We ran r2SCAN with HSE06 band edges on a Sn substitutional on La in cubic La2O3 (on the 8a site with 6 O neighbours at a mean 2.45 Å) (remark: such peaks were too low in GaN; this method missed its lab check on levels) and found that its free-to-bound emission peak (radiative hole capture, initial q = -3) is 3.63 eV. We ran optB88-vdW//rev-vdW-DF2 on MoCp2Cl2 adsorbed on Mo(110) precovered with 1.7 (Cp) per nm² (1.75 nm² cell) (remark: the same calculation in rev-vdW-DF2 missed its lab check on clean surfaces; an adsorbed state may be short-lived) and found that its energy of adsorption (negative = exothermic) is -2.51 eV. We ran r2SCAN meta-GGA on Zn diffusion along the coincidence interface of Cu(001) with TiN(001) (matched at 13:9 surface cells, rotated by 33.7°, TiN strained by 1.5% and 1.5%) (remark: this method missed its lab check; an idealized interface) and found that its substitutional Zn energy relative to the most stable Zn site there is 0.00 eV, its ΔE(Zn_Cu–V_Cu) vs. the lowest-energy Zn configuration there is 0.27 eV and its energy penalty for Zn as an interstitial or interstitialcy relative to its most stable state there is 0.43 eV. When the reaction SiH3N(CH3)2* → SiH2N(CH3)2* + H* on Si-terminated PtSi(011) (axes b < a < c) precovered with 3.8 CH3 per nm² (1.58 nm² cell) is calculated with harmonic transition-state theory on r2SCAN+rVV10//rev-vdW-DF2 (remark: the same calculation in rev-vdW-DF2 missed its lab check on clean surfaces' barriers; may be too fast, as any rise to the separated fragments isn't counted), the log10 of the forward rate coefficient in s⁻¹ at 200 °C is 8.4, the log10 of the forward rate coefficient in s⁻¹ at 300 °C is 9.1 and the log10 of the forward rate coefficient in s⁻¹ at 400 °C is 9.5. We ran GGA-PBEsol on diffusion of the Si self-interstitial along the (103)[010] symmetric tilt grain boundary in C11b WSi2 (remark: not checked against measurements) and found that its migration barrier in the easiest direction minus the bulk's, plus the segregation energy is -1.11 eV. We ran rev-vdW-DF2 on the reaction ZrCp2Cl2* → ZrCpCl2* + (Cp)* on Al-terminated D023-ZrAl3(110) (remark: this method missed its lab check; DFT didn't follow the whole path) and found that its intrinsic activation energy of the surface step, from the adsorbed reactant is 1.18 eV and its apparent activation barrier, referenced to the gas-phase reactant is 0.19 eV. When the reaction 2 NiCp(NO)(g) + 3 AlI3(g) + 21/2 H2(g) → Ni2Al3(s) + 2 CpH(g) + 2 NH3(g) + 2 H2O(g) + 9 HI(g) is calculated with ωB97M-V with measured sublimation enthalpies and rev-vdW-DF2's formation energy of the solid (remark: this method missed its lab check), the heat of reaction at 298 K (ΔH) is -3.93 eV. When a surface Hf atom (bonded to 4 O and 2 F, and to O of the adsorbate; 1.1 Å below the adsorbate-free surface's top heavy atom) beside adsorbed atomic O on fluorinated monoclinic HfO2(001), with 7.6 bridging F per nm² (coverage 0.95 per nm²) is calculated with HSE06 ΔSCF on r2SCAN+rVV10 geometries (remark: its lab check passed, but had no case like this; one of several forms of this termination; the surface is metastable, as it has a lower form; less sure for a transition metal in a compound), the Hf 4f7/2 CLS relative to the substrate component is 0.53 eV. We ran DD-r2SCAN on an Al vacancy next to a N substitutional on O in rhombohedral LaAlO3 (in its lowest form at each charge) (remark: rough, as the host's stress is far from linear; the pair may not be bound; not checked against measurements) and found that its V_rel (q = -3, EF = VBM) is 11.2 Å3 and its V_rel (q = -3, EF = CBM) is 15.2 Å3. We ran PW6B95-D3(BJ)//ωB97X-D3(BJ) on SnCl2 + SiF4 → SnClF + SiClF3 (gas-phase ligand exchange) (remark: not checked against measurements) and found that its enthalpy of the singlet transition state for step 1 of 2 relative to the separated reactants at 298 K is 48.0 kJ mol⁻¹. When W(CO)6 (g) + 6 N2O (g) = W (s) + 6 CO2 (g) + 6 N2 (g) is calculated with r2SCAN+rVV10//rev-vdW-DF2 (remark: this method missed its lab check, putting depositions too far uphill), the ΔE_elec of reaction is -16.77 eV, the ΔG at 200 °C with each gas at 1 bar is -20.03 eV, the ΔG at 300 °C with each gas at 1 bar is -20.66 eV and the ΔG at 400 °C with each gas at 1 bar is -21.30 eV. When interstitial Zn in BN [F-43m] (neutral) is calculated with GGA-PBEsol (remark: from a small supercell, whose images affect the defect strongly), the Zn–N distance (4th nearest N atom) is 1.84 Å and the spring constant along the line from zinc to the 4th closest nitrogen atom is 16.2 eV/Å². When a surface Ga atom (bonded to 3 N, and to S of the adsorbate; 1.8 Å below the adsorbate-free surface's top heavy atom) beside the adsorbed product of the step NH2* + H2S → SH* + NH3 on GaN(10-10), with one NH2 on each top Ga and one H on each top N (coverage 1.01 per nm²) is calculated with HSE06 ΔSCF on r2SCAN+rVV10 geometries (remark: its lab check passed, but had no case like this; its calibration, in a metal, may not carry over; the product may have lower forms), the Ga 2p3/2 binding energy (referenced to the vacuum level of the adsorbate-free surface, calibrated to one measured line) is 1121.39 eV. When the reaction C2H2(g) → C2H2* (addition to dangling bonds; one C atom bonds to the bare site) at a bare C atom on diamond(110) with H covering the rest of the surface (a neighbouring C bears H, 1.07 nm² cell) is calculated with transition-state theory on RPBE//r2SCAN+rVV10 (remark: r2SCAN+rVV10 missed its lab check on barriers), the log10 of the number of barrier crossings per second per free site from the gas at 1 Torr and 700 °C is -1.6, the log10 of the number of barrier crossings per second per free site from the gas at 1 Torr and 900 °C is -0.8 and the log10 of the number of barrier crossings per second per free site from the gas at 1 Torr and 1100 °C is -0.2. When Si substituting for Ga near the interface of Al2O3 on GaN(0001) (0.9 Å into the GaN from interface 1, the Ga face, (0001), of GaN against Al2O3) is calculated with HISS (remark: one site in one model; one charge is only metastable; the same calculation in HSE06 missed its lab check), the +1/-1 trap level above the GaN valence band edge is 4.53 eV. When gaseous MnMe(CO)3 (name: tricarbonyl(methyl)manganese) is calculated with CCSD(T)//ωB97X-D3(BJ) (remark: not checked against measurements; a ground state's spin is unsure), the ionization energy without geometry relaxation is 8.60 eV. When the reaction Cl* + H* → HCl(g) (recombinative desorption) at two bonded surface atoms (Al-Cl and Sb-H) on otherwise unpassivated AlSb(110) surface (1.61 nm² cell) is calculated with ωB97M-V//r2SCAN+rVV10 (remark: not checked against measurements), the reaction energy including product desorption is 1.72 eV, the E_rxn, adsorbed final state, no desorption is 1.29 eV and the energy required to desorb the gaseous product is 0.43 eV. We ran ωB97M-V/SMD//B3LYP-D4 on the first transition state in the aqueous cleavage of the Si-O bond of SiF3-OH by H2PO4⁻ (3 further explicit waters, etchant at 1 mol/L, associative path; at this point: Si-O forms) and found that its Wiberg bond order (WBO) of the silicon–oxygen bond to the leaving group is 0.87, its IAO partial charge of the central Si is 2.08 e, its IAO partial charge of the leaving oxygen atom is -0.94 e and its bond order (Wiberg) of the nascent Si–O bond is 0.13. When the 12 In atoms in non-crystalline In–Ga–Zn oxide with [In]:[Ga]:[Zn] = 1:4:1 (defect-free, quenched sample 6) is calculated with HSE06 on r2SCAN geometries (remark: such values missed their lab check, which had only other elements; a learned potential made the glass), the mean absolute ¹¹⁵In quadrupolar coupling constant C_Q over all sites is 188 MHz, the mean indium-115 quadrupolar coupling magnitude C_Q for the 6 atoms with 5 oxygen nearest neighbours is 198 MHz and the mean indium-115 quadrupolar coupling magnitude C_Q for the 4 atoms with 6 oxygen nearest neighbours is 170 MHz. When a shorted capacitor of polar (Pca21) ZrO2 (001) between Ti-ended TiN(111) electrodes (8 cation planes thick, rock-salt TiN strained to fit the film, abrupt single-domain model, polarization counted from cubic fluorite, with 1/2 O removed for each outermost cation at its top interface, polarized away from the top interface, at the interface that the polarization points toward) is calculated with r2SCAN+rVV10 (remark: not checked against measurements; the film reconstructed here), the N_contacts/A for O(film)–Ti(electrode) is 22.5 per nm², the min. contact length (film O to electrode Ti) is 2.06 Å, the mean contact distance d(O_film–Ti_electrode) is 2.16 Å, the N_contacts/A for Zr(film)–Ti(electrode) is 25.0 per nm², the min. contact length (film Zr to electrode Ti) is 2.90 Å and the mean contact distance d(Zr_film–Ti_electrode) is 3.32 Å. When a Ga atom (bonded to 4 O; to 5 O without the defect; 3.68 Å from the defect) at an O vacancy (charge 0; the missing O was bonded to 1 In, 1 Ga and 1 Zn; nearest metals Zn at 1.6 Å, Ga at 1.6 Å, In at 2.2 Å, Ga at 3.2 Å and Ga at 3.7 Å) in non-crystalline In–Ga–Zn oxide with [In]:[Ga]:[Zn] = 3:2:1 is calculated with r2SCAN meta-GGA (remark: such values missed their lab check; a learned potential made the glass; the sign means little, as η is near 1), the ⁷¹Ga C_Q is 23.1 MHz and the quadrupolar asymmetry is 0.98. When a N substitutional on O next to a F substitutional on O in hafnon (HfSiO4) (charge -1, spin 1/2, about Cs symmetry, nucleus: Si with 4 O at 1.64 to 1.68 Å and 1 Si at 2.64 Å, 2.64 Å from the atom with the most spin) is calculated with HSE06 hybrid DFT (remark: this charge is never the stable one), the Voronoi atomic spin population ρ is 0.138 electrons, the PAW-sphere s spin population of the atom is 0.005 electrons, the PAW-sphere p spin population of the atom is 0.024 electrons and the d contribution to the site's PAW-sphere spin magnetisation is 0.022 electrons. When C at an interstitial site in MoP [P-6m2, no. 187] (under 1 bar each of CH4 and H2, if no compound forms) is calculated with r2SCAN+rVV10 on rescaled r2SCAN geometries (remark: not checked against measurements), the log10 of the equilibrium concentration of dissolved C in atoms per host atom at 100 °C is -59.2, the log10 of the equilibrium concentration of dissolved C in atoms per host atom at 400 °C is -30.5 and the log10 of the equilibrium concentration of dissolved C in atoms per host atom at 800 °C is -16.9. We ran r2SCAN+rVV10 on Ca adatom on free-standing 1H-MoS2 monolayer with a θ = 21.8° 5-7 tilt GB featuring Mo-Mo bonds (at the transition state for passing through) (remark: the saddle is unconfirmed) and found that its deformation energy of the sheet is 2.88 eV. We ran PBEsol on HSE06 geometries on a Zr substitutional on Si next to a Zr substitutional on Si in alpha-quartz SiO2 (charge +1, spin 1/2, about C1 symmetry, nucleus: Zr with 4 O at 1.91 to 2.10 Å, part of the defect, 2.1 Å from the atom with the most spin) (remark: the sign means little, as η is near 1) and found that its quadrupole interaction constant eQV_zz/h for zirconium-91 is -23.9 MHz. We ran HSE06 hybrid DFT on the O-site Cl dopant in amorphous InGaZnO (In/Ga/Zn = 4/1/1) (at an O site originally bonded to Ga at 2.00 Å, Zn at 2.07 Å, In at 2.27 Å, In at 2.30 Å) (remark: a learned potential made the glass; not checked against measurements; one site in one model) and found that its reaction energy for filling the oxygen vacancy with ½Cl2 (charge state +2 → +1, Fermi level at the CBM, negative if favorable) is -1.11 eV. When the band of the Ge-B stretch of BH2 bonded to Ge and Si (mixed with the wag of BH2 bonded to Ge and Si; bend of SiH bonded to B and two Si; the higher in wavenumber of 2 such; one mode per cell) at the reacting site after the step BH3(g) → BH2* + H* (at the two atoms of one dimer (bare Si and bare Ge)) on otherwise H-covered Si(001)-2×1 (2.4 nm² cell) is calculated with rev-vdW-DF2 (remark: other bonds also changed, which the equation doesn't show; the product may have lower forms), the mean bond length ⟨r⟩ of the stretching bonds is 2.004 Å. When a surface Al atom (bonded to 5 O, and to S of the adsorbate; 2.0 Å below the adsorbate-free surface's top heavy atom) beside intact adsorbed HexSH on Al2O3 (amorphous, 7.2 surface OH per nm²) (coverage 0.45 per nm²) is calculated with PBEsol ΔSCF on r2SCAN+rVV10 geometries (remark: its lab check passed, but had no case like this; one small patch, and a learned potential made the glass; the surface is metastable, as it has a lower form), the Al 2p3/2 CLS relative to the substrate component is 0.53 eV. We ran r2SCAN ΔSCF on r2SCAN+rVV10 geometries on a Hf atom (bonded to 4 N, and to 2 O of the surface) of intact adsorbed Hf(NEtMe)4 on monoclinic ZrO2(-111) hydroxylated to 4.5 bridged OH groups/nm² (coverage 0.75 per nm²) (remark: not checked against measurements; at best metastable, as a reacted form is lower; a bond of the surface opens; less sure for a transition metal in a compound) and found that its Hf 4f7/2 binding energy shift relative to Hf bonded to 4 N in gas-phase Hf(NEtMe)4 is 0.13 eV, its initial-state effect on the Hf 4f7/2 BE shift, referenced to Hf with 4 N neighbours in gas-phase tetrakis(ethylmethylamido)hafnium is 1.13 eV and its final-state effect on the Hf 4f7/2 core-level binding-energy shift relative to Hf bonded to 4 N in gas-phase tetrakis(ethylmethylamido)hafnium (TEMAH) is -1.00 eV. We ran r2SCAN molecular dynamics on one impact of a neutral 25 eV Ar atom on β-Si3N4(0001) with 6.0 NH2 and 6.0 NH per nm², after 6.0 exchanges per nm² of NH2 for Cl (incident along the normal, aimed at a point 0.1 Å from the highest Si atom, on a line that passes 1.00 Å from Cl 1.7 Å above the top and 0.10 Å from Si 0.1 Å below the top, slab at 0 K, depths below the host's highest atom, negative above it) (remark: one trajectory, not a mean) and found that its ΔPE at 255 fs is 7.53 eV and its ΔPE at 416.4 fs is 4.53 eV. We ran r2SCAN meta-GGA on Cu3Sn [Pmmn, no. 59] (D0a structure, axes b < c < a, in tension along [100], other stresses relaxed) and found that its E (small strain) is 128 GPa. When a Hf atom (bonded to 5 O at 2.05 to 2.12 Å; 2.1 Å from the defect's centre; 1.3 Å into the amorphous HfO2 from the interface) at an O vacancy (charge 0; 1.8 Å into the amorphous HfO2 from the interface) in a stack of a-HfO2/a-InGaZnO4 stack is calculated with HSE06 ΔSCF (remark: atoms' shifts narrowly missed their lab check; one small model of the interface; this charge may be bound only by the small cell; the frozen core made Hf's shifts 21% too large in test molecules), the ΔBE (Hf 4f, same atom, with defect minus without) is -0.72 eV.